Computed values

Calculations on cubic Ga₈PN₇ [Fm3̄m, No. 225] with MACE-MPA-0 (machine-learned potential) (remark: doubtful: the cell and its end members may not have kept one structure) yield an energy of mixing from GaN and GaP in the Fm-3m structure of 140.0 meV/atom.

With PBE, we obtain for Ga8P7N [Fm-3m] (remark: doubtful: the cell and its end members may not have kept one structure) an energy of mixing from GaN and GaP in the Fm-3m structure of 85.85 meV/atom.